Computed values

At the r²SCAN level, HfRhPtMg in I-4m2 (remark: doubtful) shows a Drude plasma energy (in the basal plane) of 2.697 eV, a Drude plasma energy (along c) of 7.833 eV and a resistivity times mean free path, ρλ (in the basal plane) of 42.56 10⁻¹⁶ Ω m².
According to GGA-PBEsol, LaSc4 in I4/m, No. 87 (remark: doubtful) has a Drude plasma energy (in the basal plane) of 2.716 eV, a Drude plasma energy (along c) of 3.005 eV and a resistivity times mean free path, ρλ (along c) of 13.51 10⁻¹⁶ Ω m².
According to GGA-PBEsol, CuZr4 in I4/mmm, No. 139 (remark: doubtful) has a Drude plasma energy (in the basal plane) of 3.839 eV.
According to r²SCAN, Al5Rh in P4/mmm, No. 123 (remark: doubtful) has a Drude plasma energy (in the basal plane) of 7.260 eV.
At the GGA-PBEsol level, PtRu2Y3 in P4/mmm, No. 123 (remark: doubtful) shows a Drude plasma energy (in the basal plane) of 4.178 eV.
According to GGA-PBEsol, CuZnZr in P-6m2, No. 187 (remark: doubtful) has a Drude plasma energy (in the basal plane) of 3.042 eV.